Computed values

## monoclinic ordered Mg₀.₅Zn₀.₅O (C2/m)
GGA-PBE results
calculated band-gap energy: 2.07 eV
observed: Mg0.5Zn0.5O (alloy): band gap = 4.5 eV (film, metastable solid solution)

## NaCl-type ThSb, (001) facet, 18.9 Å slab
GGA-PBEsol results
surface energy γ: 0.71 J m⁻²

## Nb5CN4 (I4/m), (110) surface, 14.8 Å film
GGA-PBEsol results
average nearest-neighbour interatomic distance: 2.105 Å
distance between the top and bottom atomic planes of the slab: 13.75 Å
smallest interatomic separation: 1.998 Å

## orthorhombic CrNbSe₄ (chromium niobium selenide) (Pmn2₁)
rev-vdW-DF2 results
electronic density of states near the Fermi level (within about 0.4 eV): 0.451 states/eV per atom
spin polarisation in the vicinity of the Fermi level: 9.08 %
maximum site-projected spin moment: 2.467 μ_B

## monoclinic TaMoS₄ (tantalum molybdenum sulfide) (Pm), 2D slab, number of layers: 1
optB88-vdW results
cleavage energy E_cl: 0.48 J m⁻²

## orthorhombic CoFe intermetallic (Cmmm), (100) facet, 5.6 Å slab
GGA-PBEsol results
magnetic moment per atom: 2.25 μB/atom

## trigonal PbSiGe₂ (P3m1), (112̄0) facet, 4.2 Å slab
GGA-PBEsol results
average nearest-neighbour interatomic distance: 2.439 Å
distance between the top and bottom atomic planes of the slab: 2.804 Å
smallest interatomic separation: 2.350 Å

## monoclinic ordered In₀.₅Ga₀.₂₅Al₀.₂₅N (Pm), neutral aluminum vacancy defect (VAl), 32-atom simulation cell
HSE results
calculated HOMO-LUMO gap: 0.528 eV
total magnetization of the cell: 3 μ_B
maximum site-projected spin moment: 0.557 μ_B

## rhombohedral ordered Hf₀.₅Zr₀.₅C (R3̄m), (101̄0) facet, 4.7 Å slab
GGA-PBEsol results
WF: 3.90 eV

## Ce₂NAs, thin (112̄0)-oriented layer, ~8 Å thick, indexed on the ordered crystal's axes, outermost Ce replaced by La
r²SCAN results
maximum site-projected spin moment: 0.742 μ_B

## cubic ordered K₀.₅Na₀.₅ (Pm3̄m)
PET-OMat-S (machine-learned potential) results
mixing enthalpy (reference states: Na and K, both in space group Im3̄m): 11.80 meV per atom

## In3P2As (P3m1), neutral As vacancy, 24-atom cell
DFT-LDA results
calculated HOMO-LUMO gap: 0.000 eV